First-principles data

tetragonal Nb₄CrN₅ in I4/m, (100) facet, 13.7 Å film / r2SCAN / density of states within about 0.2 eV of the Fermi level: 0.342 states/eV per atom / spin polarisation near the Fermi level: 3.28 %
La2FeAlO6 in I4/m, neutral La vacancy, 40-atom cell / SOGGA11-X (remark: not the ground state) / net spin moment of the cell: 9 μB / largest spin moment on one atom: 2.485 μB
orthorhombic AuAg₅In₂ in Pbam, neutral indium antisite on the silver site (In_{Ag}) (site 2 of 3), 32-atom cell / PBEsol / density of states within about 0.4 eV of the Fermi level: 0.289 states/eV per atom
CuAu-ordered copper indium sulfide, zinc substituting for indium (Zn_{In}), 1 in 8 / LDA / calculated gap between filled and empty levels: 0.000 eV
hexagonal CsLaTe₂ in P6₃/mmc, neutral tellurium monovacancy (V_{Te}), 32-atom cell / r2SCAN+D4 (remark: doubtful: the moment doesn't fit the electron count, so bands are partly filled on this k-mesh) / calculated widest gap near the Fermi level: 1.172 eV / calculated gap between filled and empty levels: 0.000 eV
CdZn7O8 in Pmm2, N substituting for O (site 1 of 5), 1 in 16 / optB88-vdW (remark: doubtful: the moment doesn't fit the electron count, so bands are partly filled on this k-mesh) / calculated widest gap near the Fermi level: 0.261 eV / calculated gap between filled and empty levels: 0.000 eV
monoclinic LaSc₂Rh₉ in C2/m, cobalt substituting for rhodium (Co_{Rh}) (12-fold site), 1 in 27 / N12 / density of states within about 0.4 eV of the Fermi level: 1.047 states/eV per atom / spin polarisation near the Fermi level: -4.61 % / net spin moment of the cell: 1.307 μB / largest spin moment on one atom: 1.024 μB
Sc4RuCo in I422 / N12 (remark: doubtful: it includes the strain energy of another functional's geometry) / formation energy: -0.3 eV per atom
orthorhombic RbCuO₂ in Cmcm, (100) facet, 9.7 Å film / PBEsol / ionization potential: 3.5 eV
Mg4SnSe5 in Imm2 / vdW-DF2 (remark: doubtful: it includes the strain energy of another functional's geometry) / formation energy: -1.2 eV per atom
MnPd2O6 in P-31m, neutral O vacancy, 27-atom cell / r2SCAN / net spin moment of the cell: 9 μB / largest spin moment on one atom: 2.913 μB
tetragonal Na₂TlPO₄ in I4̄2m / r2SCAN (remark: doubtful) / hole mass (harmonic mean over directions): 0.883 m_e
LuBiO4 in P2/c / PBEsol / shear modulus (Hill average): 27.50 GPa / Young's modulus (Hill average): 77.50 GPa / Poisson's ratio (Hill average): 0.409 / longitudinal speed of sound in a polycrystal: 4.252 km/s / transverse speed of sound in a polycrystal: 1.666 km/s
orthorhombic La₂Cu₂O₅ in Pbam, (100) facet, 10.8 Å film / vdW-DF3-opt1 (remark: doubtful: it includes the strain energy of another functional's geometry) / surface energy: 1.7 J/m²
triclinic Ca₂Zn₂Bi₃ in P1̄, neutral bismuth monovacancy (V_{Bi}) (next to 3 Ca and 4 Zn), 28-atom cell, from the pure elements / HSE06 (remark: doubtful: it includes the strain energy of another functional's geometry) / formation energy: 2.1 eV
orthorhombic MgCd₂SSe₂ in Immm, (100) facet, 7.8 Å film / TPSS / electron affinity: 4.6 eV
Ag2SiSeTe2 in Cmc21 / PBEsol / formation energy: -0.1 eV per atom
monoclinic CoTeI in P2₁/m / LDA / calculated smallest direct gap: 0.426 eV
GaAlBAs3 in Cm, (010) surface, 5.6 Å film / HLE17 / ionization potential: 6.4 eV
trigonal Sc₂O in P3̄m1, (112̄0) facet, 6.4 Å film / r2SCAN / surface energy: 1.3 J/m²
wurtzite zinc selenide in P6₃mc, calcium substituting for zinc (Ca_{Zn}), 1 in 24 / PBEsol (remark: doubtful: it includes the strain energy of another functional's geometry) / substitution energy: -1.6 eV
monoclinic Pd₂Ni in C2/m / HSE06 (remark: doubtful: it includes the strain energy of another functional's geometry) / formation energy: -0.2 eV per atom
tetragonal strontium orthostannate (Sr₂SnO₄) in P4₂/ncm, selenium substituting for oxygen (Se_{O}) (site 2 of 3), 1 in 16 / PBEsol / substitution energy: 4.7 eV
tetragonal Ca₇PbO₄Po₄ in I4̄2m / r2SCAN / hole mass (harmonic mean over directions): 0.474 m_e / energy of mixing from Pb2OPo and Ca2OPo in the P4/nmm structure: 29.66 meV/atom
trigonal Cu₂GaAlO₄ in P3̄m1, magnesium substituting for copper (Mg_{Cu}), 12.5% Mg / r2SCAN / lattice constant a: 2.913 Å / lattice constant c: 11.48 Å / mean distance from the doped site to its 2 nearest neighbours: 1.935 Å / change in volume per atom: 1.099 %
orthorhombic MgZn₂NiO₄ in Cmmm / r2SCAN / net magnetic moment: 0.2 μB per atom
orthorhombic TlCdBr₃ in Pnma, (010) facet, 4.1 Å film / HISS / electron affinity: 2.5 eV
rock-salt indium monoselenide in Fm3̄m, sodium substituting for indium (Na_{In}), 1 in 16 / PBEsol / density of states within about 0.4 eV of the Fermi level: 0.406 states/eV per atom
monoclinic Li₂TeS₃ in P2₁/c, (010) facet, 5.7 Å film / MACE-MPA-0 (machine-learned potential) / surface energy: 0.4 J/m²
monoclinic HgPb₂Br₄ in C2/m, (110) facet, 12.7 Å film / PBEsol / ionization potential: 5.8 eV
MgPb2Sn2S5 in R3m, P substituting for S (site 3 of 5), 1 in 15 / PBEsol / substitution energy: 1.6 eV
orthorhombic Cs₂MgBrCl₃ in Immm / r2SCAN / hole mass (harmonic mean over directions): 1.412 m_e / shear modulus (Hill average): 8.25 GPa / Young's modulus (Hill average): 21.73 GPa / energy of mixing from Cs2MgCl4 and Cs2MgBr4 in the I4/mmm structure: 17.82 meV/atom / Poisson's ratio (Hill average): 0.317 / longitudinal speed of sound in a polycrystal: 3.009 km/s